First-principles data

Task: estimate the HSE06 result for a (010) slab of wolframite-type MoMgO4 (film thickness 17.1 Å).
Answer: ionization energy 7.88 eV

Task: estimate the r2SCAN+rVV10 result for the (100) surface of SiSn (Pmna) (8.3 Å film, hydrogen-capped).
Answer: ionization energy 4.69 eV